Simulation summary

Compound	System	Theory	Shortest Cr–B interatomic distance [Å]	Deformation energy of the sheet [eV]
single Cr adatom on free-standing monolayer h-BN with an H-terminated six-atom ring vacancy (6 rim atoms, one H each)	at the transition state for passing through	r2SCAN+rVV10	2.47	1.33